Simulation summary

| formula | case | method | remark | result |
|---|---|---|---|---|
| gaseous Nb(O)Me2⁻ | anion of: dimethyloxoniobium | ωB97M-V//ωB97X-D3(BJ) | a ground state's spin is unsure | multiplicity of the most stable spin state 3 |
| the reaction CHNH2* → CHNH* + H* on Al-terminated Al3Ti(110) | - | RPBE//rev-vdW-DF2 | - | barrier height from the adsorbed reactant to the transition state 1.05 eV |
| amorphous In-Ga-Zn oxide (In:Ga:Zn = 3:1:1) | O atom (bonded to 2 In and 2 Zn; 3.87 Å from the defect) at interstitial H (charge -1; as a hydroxyl; nearest metals In at 2.5 Å, Zn at 2.7 Å, In at 2.7 Å, In at 2.8 Å and Zn at 3.1 Å) | DFT (r2SCAN) | such values missed their lab check; a learned potential made the glass; it may ionize in a larger cell; metals trap two of the electrons, and in HSE06 such forms are almost never as stable as charge +1 | C_Q(¹⁷O) 2.69 MHz; quadrupolar asymmetry parameter ηQ 0.87 |
| fluorinated m-HfO2(-111) with 18.3 F/nm² | top Hf atom (originally bonded to already come out onto the surface, 6.3 Å from its site, and has 6 F) carrying 2 HCOO (the surface has 2 F fewer), reconstructed surface, 1.31 nm² cell | r2SCAN+rVV10 | the surface has many rebuilt forms, and lower ones may exist; the surface is metastable, as it has a lower form | atomic charge of Hf from Bader analysis 2.85 e; overall QTAIM (Bader) charge of the ligands -1.35 e; outward relaxation of the Hf atom 0.05 Å; bond length from the Hf atom to its nearest bonded surface atom 2.16 Å; number of surface bonds retained by the Hf atom 2 |
| bromine-covered silicon (111) surface | reaction H(g) + Br* → HBr(g) (abstraction by a radical) at a surface Si atom, 1.15 nm² surface cell | RPBE//r2SCAN+rVV10 | r2SCAN+rVV10 missed its lab check on barriers; a structure isn't fully relaxed; its electronic state is in doubt | activation energy from the adsorbed state -0.04 eV; apparent activation energy (TS relative to the separated reactants) -0.38 eV; Ea,rev (from adsorbed products) 0.44 eV |
| sinoite (Si2N2O) | O_N-Va_N complex, q = +1, S = 1/2, approximately C1 symmetry | PBEsol on HSE06 geometries | this charge is never the stable one | combined contribution of all nitrogen atoms to the net spin magnetisation 0.18 electrons; combined contribution of all oxygen atoms to the net spin magnetisation 0.14 electrons; combined contribution of all silicon atoms to the net spin magnetisation 0.67 electrons |
| polar orthorhombic HfO2 (space group 29) with cation-site Y at 12.5% and compensating O vacancies on 3.12% of the O sublattice | σ = 0, Hf28Y4O62 SQS (one configuration), monodomain, direction 1 = longest axis, direction 3 = +P defined from the fluorite structure | hybrid DFT (HSE06) | not checked against measurements | C44 80 GPa; C55 59 GPa; C66 103 GPa |
| gas-phase DEA channel RhO(OH) + e⁻ → RhO⁻ + OH | - | r2SCAN-D4//ωB97X-D3(BJ) | not checked against measurements | minimum energy thermochemically required for the reaction at 0 K 1.75 eV |
| amorphous InGaZnO4 generated with a cooling rate of 3 K/ps | O atom (neighbours In at 2.19 Å (which has 5 O), In at 2.21 Å (5 O), In at 2.23 Å (5 O), In at 2.32 Å (6 O); 2.64 Å from the defect) at an O vacancy (charge +1; the missing O was bonded to 2 In and 1 Zn; nearest metals Zn at 1.9 Å, In at 2.0 Å, In at 2.0 Å, Ga at 3.3 Å and Zn at 3.6 Å) | LAK on r2SCAN geometries | a learned potential made the glass; this form is never the stable one in HSE06 | s-orbital spin population in the atom's PAW sphere 0.011 electrons; α minus β p-electron population in the atom's PAW sphere 0.073 electrons |
| arsenic-doped Si3Ge (P-4m2) with [As_Si] = 1.5×10²¹ cm⁻³ (4.17% of that sublattice) | ordered alloy, periodic array of neutral dopants, site beside 2 Si and 2 Ge, at the undoped r2SCAN lattice, site symmetry mm2, no spin-orbit coupling | HSE06 on r2SCAN geometries | not checked against measurements; another form is close in energy, and other methods may prefer it | number of free electrons per dopant atom 1 |
| Si0.5Ge0.5(100)(2×1) surface with one hydrogen atom bonded to each end of every dimer | C atom (bonded to 3 H and N; one of 2 alike) of intact adsorbed 1,3-dimethylimidazol-2-ylidene, 0.82 nm⁻² coverage | HSE06 ΔSCF on r2SCAN+rVV10 geometries | one random arrangement of the alloy; at best metastable, as a reacted form is lower; a bond of the surface opens | binding energy Eb of the carbon 1s level with respect to the vacuum level of the surface without adsorbates (calibrated to one measured line) 291.70 eV |
| the reaction SiCl3* → SiCl2* + Cl* on Si-terminated Mo5Si3(110) | - | harmonic transition-state theory on RPBE//rev-vdW-DF2 | - | log10 of the forward rate constant in s⁻¹ at 200 °C 10.9; log10 of the forward rate constant in s⁻¹ at 300 °C 11.2; log10 of the forward rate constant in s⁻¹ at 400 °C 11.5; log10 kb (s⁻¹ per site, unit coverages) at 300 °C 4.0 |